Task: estimate the r2SCAN result for BiMgSiS4 [P4/nnc].
Answer: E_f -0.86 eV per atom

Task: estimate the r2SCAN+rVV10 with the gap of HSE06, with independent particles result for Sb2O2BrF [P-1].
Answer: thin-film extinction coefficient (k) at λ = 193 nm 1.26 and n_film(193 nm) 2.07

Task: estimate the DD-RSH-CAM with spin-orbit coupling result for Cs2ZnTiO4 [P21].
Answer: calculated DD-RSH-CAM E_g(min. direct) − E_g(fundamental) 0.06 eV

Task: estimate the r2SCAN+rVV10 result for Ag2GaNbO2(AsO4)2 [Pna21].
Answer: E_f -1.62 eV per atom

Task: estimate the r2SCANh result for Cs3AsTe4 [Pnma].
Answer: calculated minimum direct band gap 1.40 eV, density 4.34 g/cm³ and formation energy ΔE_cp relative to the most competing phases 32 meV per atom

Q: What does r2SCAN+rVV10 give for Sr3Bi2O [Pbam]?
A: The calculated band gap is 0.00 eV.

Q: What does r2SCAN+rVV10 give for PbBi2Te2Se2 [R-3m]?
A: The total magnetic moment per atom is 0.00 μB/atom.

Q: What does r2SCAN give for the (105) surface of CaTiPd2Bi2 [I-42d]?
A: The specific surface energy is 1.02 J/m².

Task: estimate the r2SCANh result for Lu2W3O12 [C2/c].
Answer: total magnetic moment per atom 0.00 μB/atom

Q: What does r2SCAN give for Zn2TaN3 [Imm2] (temperature: 300)?
A: The κ_L along the highest-κ direction at 300 K (r2SCAN, BTE) is 49.27 W m-1 K-1, the isotopically pure average lattice thermal conductivity at 300 K (r2SCAN, BTE) is 41.59 W m-1 K-1, the four-phonon scattering fraction for heat-carrying modes at 300 K from the Boltzmann transport equation with r2SCAN is 7.5 %, the phonon mean free path at 50% cumulative lattice thermal conductivity at 300 K (BTE, r2SCAN) is 131.3 nm, the lattice thermal conductivity κ_a at 300 K from r2SCAN BTE calculations is 49.27 W m-1 K-1 and the b-axis lattice thermal conductivity at 300 K from the Boltzmann transport equation with r2SCAN is 31.15 W m-1 K-1.

Task: estimate the r2SCAN, for the best-conducting or the mean polarisation result for La2O2Te5 [Cmcm].
Answer: energy of the lowest-lying plasmon mode for the most conducting or the mean polarization 4.29 eV

Task: estimate the Boltzmann transport with scattering in proportion to the density of states (r2SCAN's bands fitted to HSE06's, with spin-orbit coupling) result for Ga2Te5 [I4/m] (temperature: 600, bands: hse06, doping: 19).
Answer: Seebeck coefficient at 600 K and an electron concentration of 10¹⁹ cm⁻³ (scattering rate proportional to the DOS) -274 uV/K and S (p = 10¹⁹ cm⁻³, T = 600 K, 1/τ ∝ DOS) 465 uV/K

Q: What does r2SCAN, with independent particles give for CaOs3B2 [P6/mmm]?
A: The thin-film extinction coefficient (k) at λ = 193 nm is 2.03, the n_film(193 nm) is 1.96 and the film thickness required to reach an optical density of 3 at 193 nm is 52 nm.

Task: estimate the r2SCAN result for ZrPtPb [F-43m].
Answer: rigidity modulus 59 GPa and elastic modulus 153 GPa

Q: What does r2SCAN give for K2TaSbO6 [R3]?
A: The lattice thermal conductivity κ_a at 300 K from r2SCAN BTE calculations is 5.99 W m-1 K-1, the b-axis lattice thermal conductivity at 300 K from the Boltzmann transport equation with r2SCAN is 5.99 W m-1 K-1, the κ_L along c at 300 K (r2SCAN-BTE) is 2.14 W m-1 K-1, the phonon mean free path at 50% cumulative lattice thermal conductivity at 300 K (BTE, r2SCAN) is 40.0 nm, the isotopically pure average lattice thermal conductivity at 300 K (r2SCAN, BTE) is 4.71 W m-1 K-1 and the four-phonon scattering fraction for heat-carrying modes at 300 K from the Boltzmann transport equation with r2SCAN is 6.0 %.

Q: What does PBEsol give for CaSc2Se3 [Immm]?
A: The density is 4.81 g/cm³, the formation energy ΔE_cp relative to the most competing phases is 64 meV per atom and the density of states at the Fermi level is 0.47 per eV per atom.